Calculated properties

r2SCAN gives LiNiGa [P-3m1, no. 164] a modulus of rigidity of 50 GPa and a Young's modulus of 127 GPa.
r²SCAN's bands fitted to HSE06's (with spin-orbit coupling) gives AgIn(SeO4)2 [C2/m, no. 12] a HSE06 band gap of the underlying bands, including spin–orbit coupling of 2.76 eV.
strained cells' levels (r²SCAN, without spin-orbit coupling) predicts that YAgCu4O8 [I-4, no. 82] (temperature: 900, bands: hse06, carriers: electrons, doping: 19) has a deformation potential Ξ of the conduction band of 2.4 eV.
r2SCAN predicts that NbMo2Ga [Fm-3m] has a crystal density of 9.30 g/cc, a cohesive energy Ec of 5.09 eV/atom and a density of states at the Fermi energy of 0.897 per eV per atom.